Calculated properties

With LDA+SOC, we obtain for tetrachloroplumbane [No. 15] (P = 3 GPa) a lowest zone-center optical phonon frequency (negative if imaginary) of 39.22 1/cm. With PBEsol, we obtain for CrVB2 [No. 38] a lowest zone-center optical phonon frequency (negative if imaginary) of 274.5 1/cm. With r²SCAN, we obtain for Ag2AlBS4 [I-4] (-1.5% biaxial strain in the (001) plane) a lowest zone-center optical phonon frequency (negative if imaginary) of 37.87 1/cm, a ⟨ε∞⟩ of 6.096, an orientationally averaged refractive index in the long-wavelength limit of 2.469 and a signed birefringence (nε − nω) of -0.077. Calculations on ScGaN2 [R-3m] (+1% uniaxial strain along [0001]) with r²SCAN (remark: doubtful: the pseudopotential, basis or grid may have caused an error) yield a lowest zone-center optical phonon frequency (negative if imaginary) of 120.3 1/cm.